Computed values

Crystal; System; Method; Closest In···N distance to the leaving ligand in the undissociated reactant [angstrom]; d_max(In-N) to the leaving ligand in the reactant [angstrom]; Total Mayer-Wiberg bond order to the leaving ligand; q_Bader(LG), reactant (LG = leaving group) [e]; Vertical electronic dissociation energy (unrelaxed fragments) [kJ mol⁻¹]
gas-phase reaction InCl2(Me-amd) → InCl2 + Me-amd; Me-amd: N,N'-dimethylacetamidinato; PBE0-D3(BJ); 2.163; 2.167; 0.99; -0.47; 364
gas-phase reaction InMe2(iPr-amd) → InMe2 + iPr-amd; iPr-amd: N,N'-diisopropylacetamidinato; PBE0-D3(BJ); 2.225; 2.228; 0.96; -0.59; 396